Calculated properties

Crystal & Symmetry & experiment & Method & Remark & Result \\
\hline
orthorhombic CaGe$_{2}$O$_{5}$ & - & - & r2SCAN, of the electrons alone, at long wavelengths & - & refractive index n 1.909; optical birefringence 0.100 \\
layered LiTiO$_{2}$ & - & - & r²SCAN & the magnetic order is undecided & largest atom-resolved magnetic moment 0.65 Bohr magnetons; net magnetization 0.00 T; spin polarization ratio at the Fermi energy (absolute value) 0.0 %; energy gain of the FM state over the most stable alternative spin configuration -4 meV per magnetic atom \\
AcBrCl$_{2}$ & Cmcm, orthorhombic & - & r2SCAN+rVV10 & - & V/N 28.1 Å^3/atom \\
CdI2-type MgI$_{2}$ & P-3m1, trigonal & formation enthalpy = -360.1 kJ/mol (298 K) & optB86b-vdW & - & formation energy -1.09 eV atom⁻¹ \\
Zn-Al compound ZnAl$_{3}$ & Pm-3m, cubic & - & r²SCAN & - & V/N 15.7 Å^3/atom \\
scandium beryllium boride (ScBeB$_{4}$) & Cmmm, orthorhombic & - & GGA-PBE & - & V/N 8.5 Å^3/atom \\
trigonal In$_{2}$S$_{3}$ & - & In2S3 (γ, P-3m1): optical gap = 1.88 eV (300 K, As-doped, absorption) & r2SCAN+rVV10 & - & computed E$_{g}$ 0.93 eV \\
SrRhAs & P213 & - & r²SCAN & - & total magnetic moment per atom 0.00 μB/atom \\
Sc$_{2}$OCl$_{2}$ & R-3m, rhombohedral & - & r2SCAN+rVV10 & - & V/N 19.0 Å^3/atom \\
ZrTaCAs & P-3m1, trigonal & - & r²SCAN & - & formation energy -0.94 eV atom⁻¹ \\
Sm3NbO7 & Ama2 & - & r²SCAN & - & ion-clamped dielectric constant 4.53; frequency of the softest optical mode at the Brillouin-zone center 57 cm-1; highest phonon frequency at Γ with the non-analytical term correction 828 cm-1; average polar-mode frequency ⟨ω⟩ 117 cm-1 \\
Pt2SeS3 & R-3m & - & r2SCAN+rVV10 & - & density 7.60 g/cm³; energy relative to competing phases 12 meV atom⁻¹; E$_{coh}$ 4.46 eV atom⁻¹ \\
rubidium gallium hydride (RbGaH$_{4}$) & F-43m, cubic & - & GGA-PBEsol & - & density 2.59 g/cm³ \\
AgBiS2 & C2/c & - & r²SCAN & - & energy relative to competing phases 1 meV atom⁻¹ \\
Ag3S8 & R-3 & - & r2SCAN, for the best-conducting or the mean polarisation & - & lowest plasmon energy for the electric field along the most conductive direction or averaged over directions 2.11 eV \\
Sr$_{2}$MgTeO$_{6}$ & I4/m, tetragonal & - & HSE & - & formation energy -2.36 eV atom⁻¹ \\